DFT results

Compound, Space group, System, Theory, Remark, Result
RuAl, "Pm3̄m, No. 221", "freestanding 2.32 nm thick membrane with (110) surface orientation, made, number of atomic layers N = 11", RPBE on rescaled r2SCAN geometries, this method missed its lab check on elements' work functions, WF 4.60 eV
adlayer of RuCp on Ru(10-15), -, A = 1.35 nm², rev-vdW-DF2, at best metastable in rev-vdW-DF2, eΦ at an adsorbate coverage of 3.7 per nm² 3.74 eV; mean Bader charge per adsorbate at 3.7 per nm² -0.10 e
clean (110) surface of molybdenum, -, "full inhibitor layer of acetone (bound by acetone → C3H5O* + ½ H2), grafting density 4.6 molecules/nm², 1.54 nm² simulation cell", r2SCAN+rVV10, -, work function (WF) 3.22 eV
adsorbed CH₂CHCHCH₂ on the (211) surface of rhodium, -, A = 1.07 nm², rev-vdW-DF2, "at best metastable in rev-vdW-DF2; a forced packing, past saturation", eΦ at an adsorbate coverage of 4.7 per nm² 3.93 eV; mean Bader charge per adsorbate at 4.7 per nm² -0.24 e
Au, "Fm3̄m, No. 225", "freestanding 0.73 nm thick membrane with (110) surface orientation, made, number of atomic layers N = 5", DFT (r2SCAN), this method missed its lab check on elements' work functions, WF 5.00 eV
Mo3Si, Pm-3n, "free-standing 0.67 nm thick (100) film, 5 atomic layers, both faces Mo/Si-terminated", RPBE on rescaled r2SCAN geometries, this method missed its lab check on elements' work functions, WF 4.44 eV
one Ni atom on free-standing graphene with a six-atom hole (one ring), -, "where it lands, in a periodic sheet of 66 atoms", r2SCAN+rVV10, -, vacuum level on the atom's side minus Fermi level 4.92 eV
adlayer of tmeda on Si-terminated NiSi2(111), -, "1.54 nm² cell, tmeda: tetramethylethylenediamine", rev-vdW-DF2, lies above a mixture of thinner and denser layers in rev-vdW-DF2, eΦ at an adsorbate coverage of 2.0 per nm² 2.93 eV; mean Bader charge per adsorbate at 2.0 per nm² -0.05 e